Computed values

crystal; symmetry; system; functional; remark; result
CoAl; Pm-3m; randomly placed interstitial O atoms, 6.1 per 100 lattice sites, begun with parallel moments, atoms at rest, averaged over directions, two spin channels in parallel; r2SCAN + Kubo-Greenwood on PBEsol geometries; "not checked against measurements; spin mixing could raise it; some moments ended antiparallel, which may not be the lowest order; the interstitials may not be on their most stable site; another site could change it twofold or more; not fully relaxed; this functional tends to overestimate metals' moments"; "ρ_res 141 uOhm cm; residual electrical resistivity normalized by defect concentration 23 μΩ cm per % of sites"
monoclinic HfO2; P21/c, #14; O self-interstitial neighboring H at an interstitial site, total spin moment of 1 μB in the 0 charge state and 0 μB in the -1 charge state; DFT-HSE06; "one charge is never the lowest (negative U); such barriers missed their lab check, and real ones can be far lower"; "electron capture barrier E_b (classical, CCD, initial charge state q = 0) 0.72 eV; Marcus barrier for electron capture in charge state 0 0.99 eV"
BAs (F-43m) at 6.25% Se occupancy of the As site (2.3×10²¹ Se atoms per cm³); -; neutral dopants in a periodic supercell, undoped r2SCAN lattice parameters, without SOC; LAK on r2SCAN geometries; the same calculation in HSE06 missed its lab check; "Fermi level relative to the valence band maximum 2.100 eV; electron optical mass 0.433 mₑ; unscreened free-carrier plasma energy 2.70 eV"
wet-etch step hydrolysing the Si-H bond of Si(GeH3)3-H (SiGe cluster model) with water and assisting H3PO4; -; reactants plus 3 explicit H2O, etchant conc. 1 M, direct non-adduct route; ωB97M-V/C-PCM//B3LYP-D4; "this method missed its lab check; the change with temperature is unreliable"; "log10(k_Eyring/s⁻¹) per bond at 80 °C with 1 mol/L etchant -12.4; log10(k_Eyring/s⁻¹) per bond at 160 °C with 1 mol/L etchant -9.7"
reaction HfH(cyclo[CCHCHCHCH])Cp(NH)* → HfH(cyclo[CCHCHCHCH])(Cp)* + NH* on Hf/N-terminated HfN(100); -; -; RPBE//rev-vdW-DF2; this method puts whole depositions too far uphill; ΔE_r (each adsorbed species calculated separately) 1.45 eV
interstitial H near the interface of HfO2 on Ge(001); -; 3.9 Å into the Ge from interface 1, the upper (001) face of Ge against HfO2, bonded to 1 Ge at charge +1, bonded to 1 Ge at charge -1; HISS; "one site in one model; a metastable level in HSE06; its depth differs with its charge; the same calculation in HSE06 missed its lab check"; 0/-1 trap level above the germanium valence band edge 0.68 eV
amorphous Ga-Zn-O with Ga:Zn = 2:1; -; "Zn atom (bonded to 4 O and 1 H; to 4 O without the defect; 2.16 Å from the defect) at interstitial H (charge -1; as H on metal; nearest metals Ga at 1.5 Å, Zn at 2.2 Å, Ga at 2.7 Å, Ga at 3.2 Å and Zn at 3.7 Å)"; LAK on r2SCAN geometries; "such values missed their lab check; a learned potential made the glass; usually not the lowest form at this charge"; nuclear quadrupole coupling constant C_Q of ⁶⁷Zn -18.4 MHz
Si; -; substitutional Bi dopant neighboring a substitutional Au dopant, charge -1, spin 1/2, about C1 symmetry, nucleus: Bi with 3 Si at 2.62 Å and 1 Au at 2.78 Å, part of the defect, 3.81 Å from the atom with the most spin; DD-PBE0 on HSE06 geometries; the isotropic part lacks core polarization; "isotropic ²⁰⁹Bi hyperfine coupling a -128 MHz; anisotropic ²⁰⁹Bi hyperfine constant b (A∥ = a + 2b) -2.57 MHz"